Calculated properties

With HSE06, we obtain for a pair made of a lithium interstitial and hafnium-site lanthanum in monoclinic HfO2 (charge +1, spin 1/2, about C1 symmetry, nucleus: Hf with 7 O at 2.01 to 2.21 Å, 2.21 Å from the atom with the most spin) (remark: the isotropic part lacks core polarization) a smallest-magnitude principal value of the ¹⁷⁷Hf hyperfine tensor of -9.27 MHz, a principal component of A(¹⁷⁷Hf) with the second-largest magnitude of -9.40 MHz and a hafnium-177 hyperfine interaction tensor eigenvalue farthest from zero of -10.6 MHz.
With HSE06, we obtain for a pair made of hafnium-site scandium and hafnium-site scandium in HfZrO4 (hafnium zirconium oxide) (Pc) (polar orthorhombic phase, Hf and Zr in alternate (001) planes, charge -1, spin 1/2, about C1 symmetry, nucleus: Hf with 7 O at 2.03 to 2.28 Å, 4.67 Å from the atom with the most spin) (remark: this charge is never the stable one; the isotropic part lacks core polarization) a smallest-magnitude principal value of the ¹⁷⁷Hf hyperfine tensor of 3.49 MHz, a principal component of A(¹⁷⁷Hf) with the second-largest magnitude of 3.54 MHz and a hafnium-177 hyperfine interaction tensor eigenvalue farthest from zero of 6.65 MHz.